Simulation summary

Calculations on RbEu(SO4)2 [C2/c] (at 300 K) with r2SCAN meta-GGA yield a lattice thermal conductivity (k_L) of 1.2 W/(m K), a κ_lat without phonon-isotope scattering of 1.2 W/(m K), a phonon thermal conductivity κ_ph in grains of size 100 nm of 1.0 W/(m K), a thermal diffusivity α (lattice only) of 0.60 mm²/s, an isochoric volumetric heat capacity of 1.97 MJ/(m³ K) and a C_v-weighted anharmonic phonon linewidth as % of frequency of 2.8.